Computed values

[r2SCAN] wz-AlN:Zn,Ta with 4.17% Zn and 2.08% Ta as percentages of all cation sites, zero pressure, one Al₄₅Zn₂TaN₄₈ SQS, single-domain state (remark: not checked against measurements): e33 = 1.50 C m⁻², e31 = -0.57 C m⁻², e15 = -0.30 C m⁻², e31,f = -1.02 C m⁻²
[r2SCAN] cubic CoAl [Pm3̄m, no. 221], F bound to the Co vacancy, F coordinated by 1 Co and 4 Al, vacancy formation energy included, F referenced to F₂ gas and removed Co to elemental Co (remark: not checked against measurements; run without spin, though r2SCAN would give the crystal moments): dissolution energy neglecting zero-point vibrations = -0.35 eV, ZPE-corrected solution energy = -0.34 eV